1. BaAuZn2Ge [I4mm]: DFT (LDA) DOS near EF (about ±0.2 eV) 0.364 states/eV per atom